Computed values

gas-phase ion-pair formation e⁻ + NbF5(SMe2) → NbF5⁻ + Me2S⁺ + e⁻; ωB97M-V//ωB97X-D3(BJ) (remark: not checked against measurements); thermochemical threshold energy at 0 K: 7.51 eV
C (Fd-3m), Ni on C's site, charge 0, spin 1, about C3v symmetry, nucleus: C with 4 C at 1.54 to 1.56 Å, 2.94 Å from the atom with the most spin, mean of 3 alike; HSE06 hybrid DFT; isotropic ¹³C hyperfine coupling a: 4.04 MHz; axial ¹³C hyperfine coupling b (A∥ = a + 2b): -0.50 MHz; net spin on the atom (in its Voronoi cell): 0.011 electrons; net s spin on the atom (in its PAW sphere): 0.001 electrons; net p spin on the atom (in its PAW sphere): 0.007 electrons
the reaction Al(N(CH3)2)3* → Al(N(CH3)2)2* + N(CH3)2* on Al-terminated θ-CuAl2(001) precovered with 6.6 I per nm², 1.83 nm² cell; optB88-vdW//rev-vdW-DF2 (remark: the same calculation in rev-vdW-DF2 missed its lab check on clean surfaces' barriers; the surface itself rearranges; only an estimate, as no saddle converged; it binds differently on the clean surface; further bonds break past the saddle); energy of the transition state less that on the clean surface, both relative to the gas: 5.02 eV
ScAl (Pm-3m, #221), boron diffusing interstitially, under 1 bar each of B2H6 and H2, as if the solution stayed dilute and no compound formed; PBEsol + harmonic transition-state theory on rescaled r²SCAN geometries and vibrations (remark: not checked against measurements; the whole cell distorts at a saddle, so it may depend much on the cell's size); log10 of the permeability in atoms/(m s) (100 °C): 5.8; log10 of the permeability in atoms/(m s) (400 °C): 15.5
the reaction AlH(CH3)2* → Al(CH3)2* + H* on Al-terminated γ-TiAl(110) precovered with 17.5 F per nm², 1.37 nm² cell; r²SCAN+rVV10//rev-vdW-DF2 (remark: the same calculation in rev-vdW-DF2 missed its lab check on clean surfaces' barriers; the surface itself rearranges; an adsorbed state may be short-lived; it may split as it lands; the layer has a lower arrangement that the search missed; the barrier may be too high, as the path starts above the reactants' lowest state; the layer rearranges into a higher form than its reference, and a lower one may exist; the search may have missed a lower arrangement of the layer; may include a further rebuilding of the surface; the slab's lower magnetic state isn't used); activation barrier from the adsorbed reactant: 1.21 eV
gas-phase dissociation As(OH)(OiPr)2⁻ (in loosely held pieces) → As(OiPr)2 + OH⁻; ωB97M-V//ωB97X-D3(BJ) (remark: not checked against measurements); dissociation energy at 0 K: 2.53 eV
corundum (aluminum oxide), pair made of an aluminum vacancy defect and calcium incorporated on the aluminum sublattice, charge -3, spin 1/2, about C1 symmetry, nucleus: Ca with 6 O at 2.07 to 2.35 Å, part of the defect, 2.07 Å from the atom with the most spin; HSE06 hybrid DFT (remark: the isotropic part lacks core polarization); principal ⁴³Ca hyperfine value (smallest in size): -12.3 MHz; principal ⁴³Ca hyperfine value (middle in size): -12.4 MHz; principal ⁴³Ca hyperfine value (largest in size): -24.6 MHz
gaseous mmp, name: 1-methoxy-2-methyl-2-propoxyl radical; G0W0@ωB97X-D3(BJ)//ωB97X-D3(BJ) (remark: not checked against measurements); binding energy of occupied level 1 (counted from the highest, with levels of like energy grouped): 9.9 eV; binding energy of occupied level 2 (counted from the highest, with levels of like energy grouped): 10.5 eV; binding energy of occupied level 3 (counted from the highest, with levels of like energy grouped): 10.7 eV; binding energy of occupied level 4 (counted from the highest, with levels of like energy grouped): 11.5 eV; binding energy of occupied level 5 (counted from the highest, with levels of like energy grouped): 12.0 eV; binding energy of occupied level 6 (counted from the highest, with levels of like energy grouped): 12.7 eV
In-Ga-Zn oxide (amorphous, 1:4:1 metal atomic ratio), O atom (bonded to 2 In, 1 Ga and 1 Zn; 3.15 Å from the defect) at interstitial H (charge -1; as a hydroxyl; nearest metals Ga at 2.4 Å, Ga at 2.6 Å, Zn at 2.7 Å, Ga at 2.8 Å and In at 3.0 Å); LAK on r²SCAN geometries (remark: such values missed their lab check; a learned potential made the glass; it may ionize in a larger cell; metals trap two of the electrons, and in HSE06 such forms are almost never as stable as charge +1); quadrupole coupling C_Q of ¹⁷O: -3.14 MHz
the reaction Ni(CH2CHCH)* → Ni* + CH2CHCH* on Al/Ni-terminated NiAl(110) precovered with 6.4 Al(CH3) per nm², 0.94 nm² cell; harmonic transition-state theory on rev-vdW-DF2 (remark: this method missed its lab check on clean surfaces' barriers; the layer rearranges into a higher form than its reference, and a lower one may exist; an adsorbed state may be short-lived); log10 of the forward rate constant in s⁻¹ (200 °C): 7.5; log10 of the forward rate constant in s⁻¹ (300 °C): 8.5; log10 of the forward rate constant in s⁻¹ (400 °C): 9.2; log10 of the backward rate constant in s⁻¹ (300 °C, per site at unit coverages): 8.1
lattice diffusion of Sb in Rh; RPBE (remark: the same calculation in r2SCAN missed its lab check); energy of the substitutional Sb above the most stable state of Sb there: 0.00 eV; energy of the pair of substitutional Sb and a vacancy on Rh sites above the most stable state of Sb there: 1.30 eV
Pd at an Ti site in a-Ti42C17N41, mean over sites; r2SCAN meta-GGA (remark: not checked against measurements; a learned potential made the glass; some hops end in hardly any well; some hops differ from the host atom's; only 1 site gave a value; sites were chosen for an easy hop of the host's atom); activation energy of the vacancy hop relative to Ti's own (barrier difference less binding): -0.59 eV
a-Ga-Zn-O (cation ratio Ga:Zn = 1:1), Ga atom (bonded to 4 O; 3.65 Å from the defect) at an O vacancy holding one H (charge +1; as H on metal; the missing O was bonded to 1 Ga and 3 Zn; nearest metals Zn at 2.0 Å, Zn at 2.0 Å, Ga at 2.1 Å, Zn at 2.1 Å and Ga at 3.2 Å); r2SCAN meta-GGA (remark: such values missed their lab check; a learned potential made the glass); quadrupole coupling C_Q of ⁷¹Ga: 22.5 MHz; field-gradient asymmetry η: 0.32
reaction MoCp2Cl2* + Al(CH3)3* → MoCp2Cl* + Al(CH3)3Cl* on Mo(110); harmonic transition-state theory on r²SCAN+rVV10//rev-vdW-DF2 (remark: the same calculation in rev-vdW-DF2 missed its lab check on barriers; the barrier may be far too high, as the path may not begin at the reactant's lowest pose; only an estimate, as no saddle converged); log10 of the forward rate constant in s⁻¹ (200 °C, per site at unit coverages): 7.4; log10 of the forward rate constant in s⁻¹ (300 °C, per site at unit coverages): 8.5; log10 of the forward rate constant in s⁻¹ (400 °C, per site at unit coverages): 9.2
CoO (bulk) (Fm-3m), etch reaction CoO(s) + 2 HCl(g) + 2 pyridine(g) → CoCl2(py)2(g) + H2O(g) (py = pyridine); r²SCAN+rVV10; overall reaction energy per atom removed: -1.97 eV
a layer of atomic O on the Ir(111) surface, 15.5 O atoms/nm²; rev-vdW-DF2 (remark: this method missed its lab check on pure metals; metastable, as a structure with a displaced host atom lies lower); mean adsorption energy per O atom (O taken from gaseous H2O minus H2, negative if exothermic): 1.26 eV
a-Ga-Zn-O (cation ratio Ga:Zn = 2:1), Zn atom (bonded to 4 O at 1.87 to 2.04 Å), defect-free, quenched sample 6; LAK on r²SCAN geometries (remark: such values missed their lab check; a learned potential made the glass); quadrupole coupling C_Q of ⁶⁷Zn: -22.5 MHz
reaction TiCp2* + H* → Ti(Cp)* + CpH* on Si/Ti-terminated C54-TiSi2(131) (axes a < b < c); rev-vdW-DF2 (remark: this method puts whole depositions too far uphill; an adsorbate's ring lies on the surface, and has nearly left its metal); reaction energy (each species adsorbed separately): 0.70 eV
Ge_1 on clean ZrN(100); transition-state theory on RPBE with r²SCAN+rVV10's prefactor (remark: the same calculation in r2SCAN+rVV10 missed its lab check on barriers; the program warned about an electronic state); rate per path of hopping in the easiest direction (25 °C): 8.3e-12 s⁻¹; rate per path of hopping in the easiest direction (100 °C): 4.8e-07 s⁻¹; rate per path of hopping in the easiest direction (250 °C): 0.13 s⁻¹; rate per path of hopping in the easiest direction (400 °C): 130 s⁻¹
a-In-Ga-O (cation ratio In:Ga = 2:1), O atom (of a hydroxyl; neighbours Ga at 1.86 Å (which has 5 O), In at 2.16 Å (5 O); H at 1.026 Å; 1.03 Å from the defect) at interstitial H (charge +1; as a hydroxyl; nearest metals In at 2.3 Å, Ga at 2.4 Å, Ga at 2.7 Å, In at 3.0 Å and In at 3.2 Å); r²SCAN ΔSCF (remark: a learned potential made the glass; without the cell's charged background, about 0.2 eV higher per unit of positive charge); core-level O 1s binding-energy shift (relative to its element's mean in the defect-free film): 1.20 eV
HfSiO4 (amorphous), reaction Si-O + CH3OH → Si-OCH3 + H-O of one molecule with one Si-O bond, at one 1.6 Å bond picked for a low transition state, with the attacked Si bonded to 4 O, and the leaving O to 1 Si and 1 Hf at an angle of 151° to the bond; r²SCAN+rVV10 (remark: this method missed its lab check on reaction energies; a learned potential made the glass; other bonds change too; the search is unsure in glasses with a metal; the attacked bond doesn't fully break); reaction energy (from the free gas and the empty glass, negative if favourable): -0.43 eV
a shorted capacitor of wurtzite GaN (0001) between V-ended VN(111) electrodes, 8 cation planes thick, rock-salt VN strained to fit the film, single domain, planes counted from the interface that the polarization points away from; r²SCAN+rVV10 (remark: not checked against measurements; an interface reacted); out-of-plane polar cation-anion offset in cation plane 7: 0.68 Å; out-of-plane polar cation-anion offset in cation plane 8: 0.14 Å
[Cu(C5H7O2)2(H2O)](aq), square pyramidal, doublet, ligand bound by 4 carbonyl O; ligand, in any protonation state: acetylacetonate; ωB97M-V/SMD//B3LYP-D4 with 12 explicit outer waters; total intrinsic atomic orbital charge on the outer waters: -0.16 e
4H-silicon carbide, yttrium incorporated on the silicon sublattice, on the quasi-cubic site of Si, net spin 0 μB at charge +1 and 1 μB at charge 0; HSE06 hybrid DFT (remark: the spin is unsure; may be a broken-symmetry spin state); mass-weighted displacement ΔQ between the charge states (+1/0): 1.59 amu^½ Å; largest displacement of an atom between the charge states (+1/0): 0.16 Å
Al7BN8 (Cm, #8), tantalum in an interstitial position, an ordered alloy; r²SCAN with HSE06 band edges (remark: a lower state may be missing; the guest may have taken a host atom's site; an unsure finite-size correction); zero phonon line (hole capture at charge +2): 2.70 eV; relaxation energy (hole capture at charge +2): 0.68 eV; mean phonon energy (hole capture at charge +2): 90 meV; lower bound on the Huang Rhys factor (hole capture at charge +2): 7.5; classical barrier to nonradiative capture (hole capture at charge +2): 1.51 eV; emission width at 300 K (hole capture at charge +2): 0.60 eV
diffusion of the pair of substitutional Sn and a vacancy on Si sites along the coincidence interface of tetragonal MoSi2(110) with Ti-terminated TiN(111), matched at 4:9 surface cells, rotated by 0.1°, TiN strained by 0.9% and 0.6%; r2SCAN meta-GGA (remark: this method missed its lab check; an idealized interface); migration barrier (along [-111]): 2.65 eV; migration barrier (in the plane, perpendicular to [-111]): 2.65 eV; migration barrier in the easiest direction minus the bulk's: 1.80 eV
surface reaction Si2H6_ad → SiH3SiH2_ad + H_ad on Si-terminated MoSi2(112) (tetragonal phase) in the presence of 8.1 coadsorbed Cl per nm², 1.24 nm² cell; harmonic transition-state theory on optB88-vdW//rev-vdW-DF2 (remark: the same calculation in rev-vdW-DF2 missed its lab check on clean surfaces' barriers; the surface itself rearranges; the layer has a lower arrangement that the search missed; the saddle has no imaginary mode on a rigid slab; the layer rearranges into a higher form than its reference, and a lower one may exist; may include a further rebuilding of the surface); log10 of the forward rate constant in s⁻¹ (200 °C): 1.3; log10 of the forward rate constant in s⁻¹ (300 °C): 3.0; log10 of the forward rate constant in s⁻¹ (400 °C): 4.1
Ta4N5 (I4/m, #87), cadmium diffusing interstitially; r2SCAN meta-GGA; Bader charge of Cd (in the lowest state): 1.09 e; magnetic moment of Cd (in the lowest state): 0 μB; relaxation volume (in the lowest state): 11.3 Å³; shortest Cd-N distance (in the lowest state): 2.25 Å
amorphous Ga2O3, Ga atom (bonded to 4 O; 3.18 Å from the defect) at interstitial H (charge +1; as a hydroxyl; nearest metals Ga at 2.3 Å, Ga at 2.4 Å, Ga at 2.4 Å, Ga at 2.5 Å and Ga at 2.9 Å); r2SCAN meta-GGA (remark: not checked against measurements; a learned potential made the glass; without the cell's charged background, about 0.2 eV higher per unit of positive charge; with the core hole its sign may differ); initial-state Ga 1s binding-energy shift (relative to its element's mean in the defect-free film): 0.83 eV; initial-state Ga 1s binding-energy shift (relative to the same atom without the defect): 0.36 eV
wurtzite AlN with Sr on 25% of the cation sites and Ge on 25% of the cation sites, stress-free, one quasi-random Al24Sr12Ge12N48 cell; r²SCAN+rVV10; mean Born effective charge of Al (perpendicular to c): 2.64 e; mean Born effective charge of Al (along c): 2.75 e; mean Born effective charge of Sr (perpendicular to c): 2.31 e; mean Born effective charge of Sr (along c): 2.37 e; mean Born effective charge of Ge (perpendicular to c): 3.13 e; mean Born effective charge of Ge (along c): 3.08 e
ligand-exchange pathway from RuH3Cl + SiH4 to RuH4 + SiH3Cl in the gas phase; PBE0-D3(BJ)//ωB97X-D3(BJ) (remark: not checked against measurements; a species has a lower, rearranged form; a species is a high-lying singlet, not what would really form); reaction enthalpy at 298 K: -19.2 kJ/mol
the reaction Ru(CH2CHCHCH2)(PhEt)(g) + 32/3 O3(g) → Ru(s) + 12 CO2(g) + 8 H2O(g), PhEt: ethylbenzene; ωB97M(2) with measured sublimation enthalpies (remark: the same calculation in ωB97M-V missed its lab check); reaction enthalpy at 298 K: -89.15 eV